Calculated properties

With HISS, we obtain for Ni on Si's site near the interface of pseudomorphic Si0.75Ge0.25 on Si(001) (1.9 Å on the Si side of interface 1, site bonded to 4 Si atoms) (remark: one site in one model; one charge is only metastable) an energy of the +2/+1 transition level relative to the valence-band edge of Si0.75Ge0.25 of -0.36 eV and an energy of the +1/0 transition level relative to the valence-band edge of Si0.75Ge0.25 of -0.11 eV.
With HSE06+D3(BJ), we obtain for a W vacancy near the interface of a-HfO2 on single-layer WSe2 (z = 3.2 Å into the ML WSe2 from interface 1, site with 6 Se nearest neighbours) (remark: one site in one model; shallow levels aren't counted; the carrier is trapped on other atoms nearby; the defect moves or rebonds away from this site; a broken-symmetry spin state) a thermodynamically stable charge state for a Fermi energy at the VBM of single-layer WSe2 of 2 e and a lowest-energy charge state when the Fermi level is at the conduction band edge of the WSe2 monolayer of -4 e.
With HSE06 on r²SCAN geometries, we obtain for an O atom (bonded to 2 In and 2 Zn at 2.02 to 2.16 Å) in a-In-Zn-O (cation ratio In:Zn = 2:1) (pristine, quenched model 3) (remark: such values missed their lab check; a learned potential made the glass; the sign means little, as η is near 1) a ¹⁷O quadrupolar coupling constant C_Q of -2.98 MHz.
With harmonic transition-state theory on optB88-vdW//rev-vdW-DF2, we obtain for the reaction HCOOH* → HCO* + OH* on Mo(110) precovered with 3.6 PF3 per nm² (1.12 nm² cell) (remark: the same calculation in rev-vdW-DF2 missed its lab check on clean surfaces' barriers) a log10(k1/s⁻¹), forward step, T = 200 °C of 11.2, a log10(k1/s⁻¹), forward step, T = 300 °C of 11.6, a log10(k1/s⁻¹), forward step, T = 400 °C of 11.9 and a log10(k_rev/s⁻¹) at 300 °C, per site at unit coverages of -2.9.
With r2SCAN, we obtain for Ru (ruthenium) [Fm-3m] (under (001)[100] shear, all other stress components relaxed) (remark: past the first instability in r2SCAN) a min. Ru-Ru distance at max. stress (neighbors defined at zero strain) of 2.51 Å and a length of the longest original Ru–Ru bond at the stress maximum of 3.07 Å.
With HSE06, we obtain for magnesium replacing aluminum paired with magnesium replacing aluminum (Mg_Al–Mg_Al) in θ-alumina [C2/m] (charge +1, spin 3/2, on the Al site with 4 O at a mean 1.77 Å and the Al site with 6 O at a mean 1.93 Å, about C1 symmetry, nucleus: O with 2 Al at 1.82 to 1.92 Å and 1 Mg at 1.93 Å, 3.1 Å from the atom with the most spin) an a_iso(¹⁷O) of -18.4 MHz, a uniaxial hyperfine constant b of the oxygen-17 nucleus (A∥ = a + 2b) of -35.0 MHz, a quadrupolar coupling constant χ of oxygen-17 of -10.4 MHz, a quadrupolar asymmetry parameter ηQ of 0.33, a spin-up minus spin-down electron count in the atom's Voronoi cell of 0.658 electrons and an integrated s spin density inside the atomic PAW sphere of 0.012 electrons.
Calculations on carbon replacing oxygen paired with silicon replacing hafnium (C_O–Si_Hf) in ferroelectric orthorhombic hafnium oxide (charge +1, at a 4-fold site of O, C1 symmetry, local vibrational mode: the 3rd highest of 4) with HSE06 at r²SCAN's lattice (remark: its lab check passed, but had no case like this) yield a harmonic vibrational frequency of 857 cm-1.
With rev-vdW-DF2, we obtain for CoCl adsorbed on Co/Si-terminated CoSi(100) precovered with 20.5 Co per nm² (1.17 nm² cell) (remark: this method missed its lab check on clean surfaces) an energy of formation from Co(s), HCl(g) and H2(g) of -1.28 eV and a weakening of adsorption relative to the clean surface (positive if weaker) of -0.45 eV.
With LAK on r²SCAN geometries, we obtain for a Zn atom (bonded to 5 O; 3.66 Å from the defect) at an O vacancy holding one H (charge +1; as H on metal; the missing O was bonded to 2 In and 2 Zn; nearest metals In at 1.8 Å, In at 2.1 Å, Zn at 2.4 Å, Zn at 2.7 Å and Zn at 2.9 Å) in a-InGaZnO (In:Ga:Zn = 5:1:6) (remark: such values missed their lab check; a learned potential made the glass; includes a lasting rearrangement of the glass) a ⁶⁷Zn quadrupolar coupling constant C_Q of -12.6 MHz.
Calculations on boron replacing silicon paired with magnesium replacing silicon (B_Si–Mg_Si) in 4H-silicon carbide (4H polytype, charge +1, spin 1, on the quasi-cubic site of Si and the quasi-cubic site of Si, about C1 symmetry, nucleus: Si with 4 C at 1.87 to 1.90 Å, 1.87 Å from the atom with the most spin) with HSE06 yield a spin-up minus spin-down electron count in the atom's Voronoi cell of 0.008 electrons, an integrated s spin density inside the atomic PAW sphere of -0.002 electrons, a PAW-sphere p spin population of the atom of -0.004 electrons and a Nd↑ − Nd↓ in the atom's PAW sphere of 0.010 electrons.
With rev-vdW-DF2, we obtain for the elementary step Si2Cl6* → SiCl2SiCl3* + Cl* on the Si termination of tetragonal MoSi2(112) at 12.1 nm⁻² F precoverage (periodic surface cell of 1.24 square nanometres) (remark: the surface itself rearranges; the layer rearranges into a higher form than its reference, and a lower one may exist; may include a further rebuilding of the surface) a Cl-Si bond length in the transition state (breaking bond) of 2.44 Å, an imaginary frequency of the transition state (magnitude, rigid slab) of 53 cm-1, a transition-state net Bader charge of the adsorbate of -0.27 e and a ZPE correction to the forward barrier of -0.01 eV.
Calculations on an O atom (bonded to 3 In and 1 Zn; 3.80 Å from the defect) at interstitial H (charge -1; as a hydroxyl; nearest metals In at 2.7 Å, In at 2.8 Å, Zn at 2.9 Å, In at 3.2 Å and In at 3.3 Å) in a-InGaZnO (In:Ga:Zn = 10:1:1) with r2SCAN (remark: such values missed their lab check; a learned potential made the glass; it may ionize in a larger cell; metals trap two of the electrons, and in HSE06 such forms are almost never as stable as charge +1; the sign means little, as η is near 1) yield a ¹⁷O quadrupolar coupling constant C_Q of 1.68 MHz and a ηQ of 0.96.
With HSE06 on r²SCAN geometries, we obtain for a single interstitial Ge atom in a-Zr2Al2O7 (charge state q = +2, electron chemical potential at midgap, average over the cells' most stable sites) (remark: not checked against measurements; a learned potential made the glass) a solution energy with a gas-phase Ge atom as reference of -2.95 eV.
Calculations on a potassium interstitial (K_i) in tellurantimony (antimony telluride) with r²SCAN+rVV10 yield a K–Te nearest-neighbour bond length for charge +1 of 3.12 Å.
Calculations on vanadium replacing germanium in rutile germanium dioxide (lowest-energy configuration for each charge state) with HSE06 (remark: the supercell may bias an open shell's anisotropy; not checked against measurements) yield a lowest principal elastic dipole moment at charge 0 (positive sign: defect expands the lattice) of 0.6 eV, an intermediate eigenvalue of the elastic dipole tensor in charge state 0 (positive for lattice expansion) of 2.0 eV and a P1 in the 0 charge state (elastic dipole principal values ordered P1 ≥ P2 ≥ P3, positive for dilatation of the crystal) of 4.5 eV.
With BEEF-vdW on rescaled rev-vdW-DF2 geometries, we obtain for an adsorbed N atom on NiAl(100) with Al termination (lowest-energy site at a coverage of 1.5 N/nm²) (remark: the same calculation in rev-vdW-DF2 missed its lab check on pure metals; the clean slab may be magnetic) a binding energy of N to the surface with respect to gaseous NH3 minus 3/2 H2 (negative when exothermic) of -0.40 eV.
With rev-vdW-DF2, we obtain for SiHCl2 adsorbed on silicon-terminated IrSi(011) (lattice axes b < a < c) with a precoverage of 7.6 Si per nm² (periodic surface cell of 1.57 square nanometres) (remark: a pose with a barely broken bond is lower; an adsorbed state may be short-lived) a net Bader charge of the adsorbate of -0.16 e, an adsorption-induced work function shift Δφ of 0.13 eV and an upper end of the adsorbate's harmonic vibrational spectrum of 2172 cm-1.
Calculations on an O atom (bonded to 3 In and 1 Zn; 3.57 Å from the defect) at an O vacancy (charge 0; the missing O was bonded to 2 In and 1 Ga; nearest metals Ga at 1.6 Å, In at 1.8 Å, In at 2.5 Å, In at 3.3 Å and In at 3.5 Å) in a-InGaZnO (In:Ga:Zn = 4:1:1) with LAK on r²SCAN geometries (remark: such values missed their lab check; a learned potential made the glass) yield a ¹⁷O quadrupolar coupling constant C_Q of 0.95 MHz.
With PBEsol on r²SCAN geometries, we obtain for Ge migration by the vacancy mechanism in ZrB2 [P6/mmm] (on Zr's site, paired with a vacancy of Zr) (remark: the same calculation in r2SCAN missed its lab check; may not be converged with the cell's size) an activation energy of diffusion at a fixed vacancy concentration of 3.96 eV.
With r²SCAN+rVV10 on r²SCAN geometries, we obtain for one impact of a neutral 15 eV He atom on bare W(100) (incident along the normal, on a line that passes 1.16 Å from W at the top and 1.63 Å from W at the top, slab at 0 K) (remark: not checked against measurements; one trajectory, not a mean; too near zero to tell its sign) an energy of the relaxed post-impact slab and all outgoing species at rest, relative to the initial slab plus the isolated projectile of -0.10 eV.
With harmonic transition-state theory on rev-vdW-DF2, we obtain for the reaction H2* + Cl* → HCl* + H* on Si-terminated PtSi(011) (axes b < a < c) precovered with 6.3 Cl per nm² (periodic surface cell of 1.58 square nanometres) (remark: this method missed its lab check on clean surfaces' barriers; the layer rearranges into a higher form than its reference, and a lower one may exist) a lg(kf/s⁻¹) at 200 °C, site-normalised, unit coverages of 1.7, a lg(kf/s⁻¹) at 300 °C, site-normalised, unit coverages of 3.0 and a lg(kf/s⁻¹) at 400 °C, site-normalised, unit coverages of 3.8.
Calculations on aluminum replacing silicon paired with boron replacing silicon (Al_Si–B_Si) in HfSiO4 (hafnium silicate) [I4_1/amd] (charge -1, spin 1/2, about Cs symmetry, nucleus: Al with 4 O at 1.72 to 1.73 Å, part of the defect, 3.2 Å from the atom with the most spin) with DD-PBE0 on HSE06 geometries yield a ²⁷Al quadrupolar coupling constant of -9.42 MHz and a spin-up minus spin-down electron count in the atom's Voronoi cell of -0.001 electrons.
Calculations on RuO4 adsorbed on an α-cristobalite SiO2(101) slab carrying 4.9 F per nm² (non-dissociative adsorption, θ = 0.61 nm⁻²) with RPA@PBEsol//r²SCAN+rVV10 (remark: not checked against measurements) yield a ΔE_ads (negative means binding) of -0.27 eV.
Calculations on a 6-atom Sn cluster on monolayer WS2 (unreacted with the surface) with rev-vdW-DF2 (remark: the same calculation in r2SCAN+rVV10 missed its lab check; the flat form isn't level) yield a total energy difference, heaped or upright configuration minus flat-lying configuration of -0.92 eV.
With r²SCAN+rVV10 on rescaled rev-vdW-DF2 geometries, we obtain for an interstitial nitrogen impurity just beneath the (110) face of niobium (N in its lowest-energy position at depths up to 2.15 Å, 1.6 atoms nm⁻²) (remark: the same calculation in rev-vdW-DF2 missed its lab check on pure metals) a reaction energy ΔE for NH3(g) → absorbed N + 3/2 H2(g) (ΔE < 0 exothermic) of -1.60 eV and a ΔE vs. N(ads) of 0.41 eV.
With r²SCAN+rVV10, we obtain for polar orthorhombic (Pca21) Hf0.5Zr0.5O2 with Al on 6.25% of the cation sites and P on 6.25% of the cation sites (cell and ions relaxed to zero stress, single Hf14Zr14Al2P2O64 SQS cell, single-domain state, 1 along the long axis, 3 along P measured from the fluorite phase) (remark: not checked against measurements; uncertain, as one strain is very soft) a piezoelectric coefficient d31 of -4.2 pm/V, a piezoelectric coefficient d32 of -3.0 pm/V, a piezoelectric coefficient d15 of -3.0 pm/V and a piezoelectric coefficient d24 of 8.8 pm/V.
With HSE06, we obtain for niobium replacing boron (Nb_B) in BN (boron nitride) [F-43m] (μi = μi(pure element) for every species) (remark: a hybrid suits this metal reservoir poorly; not checked against measurements) a formation energy with the Fermi level at midgap of 9.96 eV, a thermodynamically stable charge state at EF = E_VBM + Eg/2 of 1 e, a defect formation energy ΔHD,q (q = +2, EF = EV) of 5.26 eV, a defect formation energy ΔHD,q (q = +1, EF = EV) of 7.07 eV and a defect formation energy ΔHD,q (q = 0, EF = EV) of 10.44 eV.
Calculations on scandium replacing hafnium paired with tungsten replacing hafnium (Sc_Hf–W_Hf) in HfZrO4 (HZO) [Pc] (polar orthorhombic phase, Hf and Zr in alternate (001) planes, charge 0, spin 1/2, about C1 symmetry, nucleus: Zr with 7 O at 2.03 to 2.25 Å, 3.47 Å from the atom with the most spin) with r²SCAN on HSE06 geometries (remark: not checked against measurements) yield an e²qQ/h (⁹¹Zr) of 21.6 MHz.
With RPBE//r²SCAN+rVV10, we obtain for the removal of one surface atom as GeI(g) on I/Ge(100), coverage 3.1 I nm⁻², adsorbed on the clean p(2×2) buckled-dimer reconstruction (in-plane supercell area: 1.28 nm2) (remark: not checked against measurements; an upper bound) an energy of removal at the most favourable site found, using surface ligands where any are needed of 3.05 eV.
Calculations on the C(O)CCH2CHCCCH2CH2 ring adsorbed on Ir(100) with rev-vdW-DF2 yield a shortest O–Ir bond length between adsorbate and surface of 2.15 Å, a shortest C–Ir bond length between adsorbate and surface of 2.04 Å, an adsorbate O–C bond length of 1.38 Å and a longest C-C bond length in the adsorbate of 1.55 Å.
With r2SCAN, we obtain for an O atom (bonded to 1 In, 1 Ga and 2 Zn; 3.52 Å from the defect) at interstitial H (charge -1; as a hydroxyl; nearest metals In at 2.6 Å, In at 2.6 Å, Zn at 2.8 Å, In at 2.9 Å and Zn at 3.1 Å) in amorphous In-Ga-Zn oxide (In:Ga:Zn = 2:1:2) (remark: such values missed their lab check; a learned potential made the glass; it may ionize in a larger cell; metals trap two of the electrons, and in HSE06 such forms are almost never as stable as charge +1) a ¹⁷O quadrupolar coupling constant C_Q of -3.32 MHz and a ηQ of 0.76.
Calculations on the reaction O-ZnCl* + H2O → O-Zn(OH)* + HCl (co-reactant's ligand exchange; following O-H* + ZnCl2 → O-ZnCl* + HCl; the grafted Zn is bonded to one O and two OH of the surface) on OH-terminated β-Ga2O3(010) with 5.8 terminal OH/nm² plus 5.8 bridging OH/nm² (1.37 nm² simulation cell) with RPBE//r²SCAN+rVV10 (remark: r2SCAN+rVV10 missed its lab check on barriers; the barrier may be largely the molecule's release from another site; the reference surface relaxed to a lower form) yield a transition-state energy relative to the adsorbed state of 1.15 eV, a transition state energy with respect to the isolated reactants of 1.02 eV, an energy barrier of the reverse surface reaction, from adsorbed products of -0.01 eV and a maximum uphill energy along the full pathway through desorption, from any state to any later one of 1.17 eV.